First-principles data

| Crystal | System | Theory | Remark | Result |
|---|---|---|---|---|
| hexagonal GaN | manganese at the gallium position paired with a nitrogen interstitial, charge +1, spin 2, about Cs symmetry | HSE06 | a state with opposed spins is lower; not HSE06's ground state | net unpaired spin on all gallium atoms combined 0.13 electrons; net unpaired spin on all manganese atoms combined 3.18 electrons; net unpaired spin on all nitrogen atoms combined 0.69 electrons |
| monoclinic ZrO₂ | gallium at the zirconium position paired with the oxygen vacancy, charge +2, spin 1/2, on the O site with 3 Zr at a mean 2.09 Å, about C1 symmetry | HSE06 | - | net unpaired spin on all gallium atoms combined -0.01 electrons; net unpaired spin on all oxygen atoms combined 1.03 electrons; net unpaired spin on all zirconium atoms combined -0.02 electrons |